DFT results

We ran PBEsol on TiNiSi4 (space group R-3m) and found that its ΔH_f is -0.4 eV atom⁻¹.